According to LAK on r²SCAN geometries, an O atom (bonded to 1 Ga and 3 Zn; 2.88 Å from the defect) at interstitial H (charge -1; as H on metal; nearest metals Zn at 1.6 Å, Zn at 1.8 Å, Zn at 2.6 Å, Ga at 2.9 Å and Zn at 3.2 Å) in amorphous Ga-Zn-O with Ga:Zn = 1:5 (remark: such values missed their lab check; a learned potential made the glass; usually not the lowest form at this charge) has a ¹⁷O quadrupolar coupling constant C_Q of -2.33 MHz.